Calculated properties

Crystal & Symmetry & Case & Method & Result \\
\hline
CoSc2Zn & No. 123 & - & DFT (r2SCAN) & formation energy -0.38 eV per atom \\
MnPd6Zn5 & No. 65 & (021) surface & DFT (r2SCAN) & surface energy γ 1.64 J/m^2 \\
B6Ni12Tb & No. 166 & - & DFT (r2SCAN) & mass density 8.23 g/cc; energy relative to the most stable decomposition products -33 meV/atom; DOS at EF 0.47 per eV per atom \\
Bi7In8Sb & No. 216 & - & r²SCAN+rVV10 & formation energy -0.06 eV per atom \\